{"formula": "a-SiO2 with an OH site density of 4.1 sites/nm²", "case": "reaction O-H* + Ru(EtCp)2 → O-Ru(EtCp)* + EtCpH (Ru(EtCp)2 = bis(ethylcyclopentadienyl)ruthenium) at a full inhibitor layer of dichlorodimethylsilane (bound by SiMe2Cl2 + H* → SiC2H6Cl* + HCl; 2.8 per nm²), less one molecule per cell,, 1.45 nm² periodic slab model", "xc": "optB88-vdW//r2SCAN+rVV10", "remark": "not checked against measurements; one patch of a glass that a learned potential made; the slab has a lower form", "transition-state energy (relative to the separated reactants) [eV]": 1.23, "activation barrier (from the adsorbed state) [eV]": 2.38, "reaction energy (from the separated reactants to the adsorbed products) [eV]": 0.64, "reaction energy (from the separated reactants to the separated products) [eV]": 1.54}